{"formula": "reaction RuH2(PF3)4(g) + 18 AlH3(N(CH3)3)(g) → RuAl6(s) + 12 AlH2F(g) + 18 N(CH3)3(g) + 10 H2(g) + 4 PH3(g)", "xc": "ωB97M-V with measured sublimation enthalpies and rev-vdW-DF2's formation energy of the solid", "remark": "this method missed its lab check", "ΔH_rxn(298 K) [eV]": 2.10}
{"formula": "amorphous indium-gallium oxide (3:1 In:Ga)", "case": "Ga atom (bonded to 5 O; 3.93 Å from the defect) at an O vacancy holding one H (charge -1; as H on metal; the missing O was bonded to 3 In and 1 Ga; nearest metals In at 2.0 Å, Ga at 2.1 Å, In at 2.5 Å, In at 3.3 Å and In at 3.6 Å)", "xc": "LAK on r2SCAN geometries", "remark": "such values missed their lab check; a learned potential made the glass; it may ionize in a larger cell; metals trap two of the electrons, and in HSE06 such forms are almost never as stable as charge +1; includes a lasting rearrangement of the glass", "⁷¹Ga quadrupolar coupling constant C_Q [MHz]": -8.1}
{"formula": "formation of neutral [Pt(OH)4(H2O)2] and H⁺ from the [Pt(OH)3(H2O)3]⁺ cation in water", "xc": "PBE0-D3(BJ)/SMD//B3LYP-D4 with no outer waters and a literature proton hydration energy", "remark": "the same calculation in ωB97M-V/SMD missed its lab check; the method's mean absolute error on like measurements is 4.1 log units", "pKa value at 25 °C": 2.8}
{"formula": "Al2Au", "sg": "Fm-3m, No. 225", "case": "O interstitial defect, H2O/H2 atmosphere at 1 bar per gas, in the absence of compound formation", "xc": "PBEsol on rescaled r2SCAN geometries", "remark": "not checked against measurements", "base-10 logarithm of the solid solubility of oxygen at 100 °C in atoms per matrix atom": -11.9, "base-10 logarithm of the solid solubility of oxygen at 400 °C in atoms per matrix atom": -7.0, "base-10 logarithm of the solid solubility of oxygen at 800 °C in atoms per matrix atom": -4.6}
{"formula": "gaseous Mo(allyl)3", "case": "name: tris(allyl)molybdenum", "xc": "ωB97X-D3(BJ)", "zero-point vibrational energy [eV]": 5.784}
{"formula": "α-Al2O3", "sg": "R-3c, No. 167", "case": "Fe interstitial defect, charge +3, spin 1/2, about Ci symmetry, nucleus: O with 1 Fe at 1.88 Å and 4 Al at 1.91 to 2.15 Å, 1.88 Å from the atom with the most spin, mean of 2 alike", "xc": "PBEsol on HSE06 geometries", "¹⁷O isotropic hyperfine coupling constant [MHz]": -0.12, "anisotropic ¹⁷O hyperfine coupling constant b (A∥ = a + 2b) [MHz]": -4.32, "¹⁷O quadrupole coupling constant [MHz]": -3.11, "integrated spin magnetization in the atom's Voronoi volume [electrons]": 0.013}
{"formula": "an O vacancy near the interface of Si4O5N2 on Si(001)", "case": "0.3 Å into the amorphous Si4O5N2 from interface 1, total charge 0, reaction: Si-Si + HF → Si-F + H-Si", "xc": "DFT-r2SCAN", "remark": "one path at one site in one model; not checked against measurements", "ETS − E(site⁰) − E(HF, gas) [eV]": 1.10, "ΔEFS vs. neutral site + HF(g) [eV]": -1.59}
{"formula": "the reaction CH3CH* → CH3C* + H* on Si-terminated IrSi(011) (axes b < a < c)", "xc": "RPBE//rev-vdW-DF2", "forward activation barrier from the adsorbed reactant [eV]": 1.22}
{"formula": "amorphous InGaZnO_x (In/Ga/Zn molar ratio 4/1/1)", "case": "O atom (bonded to 3 In and 1 Zn at 2.06 to 2.20 Å), defect-free, melt-quenched sample 3", "xc": "r2SCAN with semicore states", "remark": "such values missed their lab check; a learned potential made the glass", "NQCC C_Q for ¹⁷O [MHz]": 2.94}
{"formula": "gas-phase reaction Bi(CF3)3 → Bi(CF3)2 + CF3", "xc": "CCSD(T)//PBE0-D3(BJ)", "remark": "not checked against measurements", "ΔH_diss(298 K) of the bond [kJ mol⁻¹]": 196.9}
{"formula": "InMe3 on the adsorbate-free Mo(110) surface", "case": "coverage 0.89 per nm², reacted: split into InCH3 (on Mo) and 2 × CH3 (on Mo), 2 In-C bonds opened", "xc": "rev-vdW-DF2", "remark": "the same calculation in r2SCAN+rVV10 missed its lab check; other products may be lower", "reactive adsorption energy relative to the gas-phase molecule (negative = exothermic) [eV]": -4.01}
{"formula": "tetragonal (P42/nmc) ZrO2 with Al on 12.5% of the cation sites and Ta on 12.5% of the cation sites", "case": "stress-free, one quasi-random Zr24Al4Ta4O64 cell", "xc": "DFT (LDA)", "remark": "not checked against measurements; the tetragonal cell is distorted, and is tetragonal only on average", "shortest cell edge in the pseudocubic setting [Å]": 4.963, "intermediate pseudocubic lattice parameter [Å]": 4.997, "largest pseudocubic lattice parameter [Å]": 5.147}